Simulation summary

| Formula | Case | Theory | Shortest bond length from Sc to the ligand's phenolic O [Å] | Longest bond length from Sc to the ligand's phenolic O [Å] | Shortest Sc–O(water) distance [angstrom] | Sc–H2O bond length (max) [angstrom] |
|---|---|---|---|---|---|---|
| [Sc(C₆H₄O₂)(H₂O)₄]⁺(aq) | octahedral, singlet, ligand bound by 2 phenolic O; ligand, in any protonation state: catecholate | B3LYP-D4/C-PCM with no outer waters | 2.005 | 2.019 | 2.193 | 2.214 |